DFT results

BaSrCa2Sb2 [I4mm]; r²SCAN+SOC; enthalpy of mixing ΔH_mix from the I4/mmm end members SrCaSb and BaCaSb: 6.194 meV per atom